{"compound": "a-Ta₂O₅ with 4.7 OH nm⁻², bearing O-Ru(C₅H₅)* from O-H* + RuCp2 → O-Ru(C₅H₅)* + CpH", "system": "reaction Ru(C5H5)* + H2 → RuH(C5H5)* + H* (with that H on an atom that held the fragment), 1.27 nm² supercell", "method": "r2SCAN+rVV10", "remark": "not checked against measurements; a bond of the adsorbed molecule is much longer than in the gas; one patch of a glass that a learned potential made; the adsorbed and transition states count from slightly different forms of the surface; the slab has a lower form", "activation barrier (from the adsorbed state) [eV]": 1.23}